Calculated properties

amorphous Ta2O5 with an OH density of 4.7 per nm², holding the product of O-H* + MoOF4 → O-MoOF3* + HF, reaction MoOF3* + H2 → MoHOF2* + HF, surface cell area 1.27 nm² by r²SCAN+rVV10 (remark: one patch of a glass that a learned potential made; the precursor's own reaction is doubtful; the slab has a lower form) → bond distance of the new Mo-H bond in the final state 1.74 angstrom
amorphous WO3 (OH coverage 4.1 nm⁻²) as native tungsten oxide, functionalized via O-H* + MoOCl4 → O-MoOCl3* + HCl, reaction MoOCl3* + H2 → MoHOCl2* + HCl, surface cell area 1.46 nm² by r²SCAN+rVV10 (remark: one patch of a glass that a learned potential made; the precursor's own reaction is doubtful; the reference surface relaxed to a lower form) → bond distance of the new Mo-H bond in the final state 1.66 angstrom
hydroxylated monoclinic ZrO2(-111), with 4.5 bridging OH per nm², carrying the product of Mo(PhEt)2 → Mo(PhEt)* + PhEt, reaction Mo(PhEt)* + H2 → Mo(H2)* + PhEt (with the co-reactant's H-H bond parted), surface cell area 1.33 nm² by r²SCAN+rVV10 (remark: the precursor's own reaction is doubtful) → bond distance of the new Mo-H bond in the final state 1.70 angstrom
AlN(0001), with NH2 on three in four of the top Al atoms and NH3 on the rest, carrying the product of N-H* + Mo(NMe2)4 → N-Mo(NMe2)3* + HNMe2, reaction Mo(NMe2)3* + H2 → MoH(NMe2)2* + HNMe2, 1.00 nm² cell by r²SCAN+rVV10 (remark: the polar slab has an unscreened field; the precursor's own reaction is doubtful; the reference surface relaxed to a lower form) → bond distance of the new Mo-H bond in the final state 1.78 angstrom